First-principles data

Crystal  Space group  Case  Functional  Remark  Result
CuBiSCl2  Cmcm  uniaxial strain ε = -2% along [100]  PBE+D3(BJ)  doubtful  reciprocal of the direction-averaged inverse hole effective mass 1.129 m_e
MgCd2ZnSe4  I-4  (001) biaxial strain, ε = -2.4%  WC  -  reciprocal of the direction-averaged inverse hole effective mass 0.256 m_e
La4PO4Cl  C2/m  at the lattice parameters of Y4PO4Cl  DFT (PBE)  doubtful  reciprocal of the direction-averaged inverse hole effective mass 0.560 m_e
InGa3P2As2  Pmm2  -  DFT (PBEsol)  -  reciprocal of the direction-averaged inverse hole effective mass 0.110 m_e
WSeTe  -  2D sheet, uniaxial strain of +2% in the sheet plane, transverse to the shortest primitive vector, no Poisson relaxation  DFT (PBEsol)  -  reciprocal of the direction-averaged inverse hole effective mass 0.425 m_e; strain energy 4.147 meV atom⁻¹; uniaxial membrane stress (negative in compression) 2.097 N/m
B2S2Te  I41md  at 4.5 GPa  WC  -  reciprocal of the direction-averaged inverse hole effective mass 0.425 m_e
ordered W0.5Mo0.5Se2  P-6m2  -  rev-vdW-DF2  doubtful: two programs disagree under rev-vdW-DF2  reciprocal of the direction-averaged inverse hole effective mass 0.957 m_e
Ga7P6As  Imm2  uniaxial strain ε = +2% along [100]  DFT-LDA  -  reciprocal of the direction-averaged inverse hole effective mass 0.163 m_e
PtPdS4  -  2D sheet  rev-vdW-DF2  doubtful  reciprocal of the direction-averaged inverse hole effective mass 1.089 m_e
ordered ZnS0.6Se0.4  Cm  -  r2SCAN meta-GGA  -  reciprocal of the direction-averaged inverse hole effective mass 0.356 m_e
La2O2Se  P-3m1  +2% [0001] uniaxial strain, lateral dimensions fixed  TPSS  -  reciprocal of the direction-averaged inverse hole effective mass 0.912 m_e
InGa5N6  Cm  -  r2SCAN meta-GGA  -  reciprocal of the direction-averaged inverse hole effective mass 0.462 m_e